Simulation summary

Be2MgN2 (space group P63/mmc), (0001) face; DFT (r2SCAN); IP 4.7 eV
Ba6CuSb2 (space group P-62m), (10-10) surface; DFT (r2SCAN); IP 2.1 eV